First-principles data

densified vitreous SiO2, one NO molecule, at one cell's bottleneck, in a ring of 8 Si and 8 O atoms, centred 2.05 Å from the nearest atom of the undisturbed glass, closest contact O to O 2.46 Å; r²SCAN+rVV10 (remark: not checked against measurements; the glass is a bond-switching model; the search can miss sites where the gas takes an electron or reacts); energy barrier for permeation from the gas phase to the highest saddle point on the most favourable path through the glass 1.54 eV; diffusion barrier (highest point on the lowest-barrier path through the glass, relative to the lowest-energy site) 1.73 eV; zero-point contribution to the permeation barrier 0.06 eV
organosilicate glass (SiCOH) with two methyl groups to three Si (modelled as Si27C18O45H54), one N2 molecule, at one cell's bottleneck, centred 1.9 Å from the nearest atom of the undisturbed glass, closest contact N to H 2.29 Å; PBE0-D3(BJ) on r²SCAN+rVV10 geometries (remark: not checked against measurements; the glass is a bond-switching model); energy barrier for permeation from the gas phase to the highest saddle point on the most favourable path through the glass 0.54 eV; diffusion barrier (highest point on the lowest-barrier path through the glass, relative to the lowest-energy site) 0.70 eV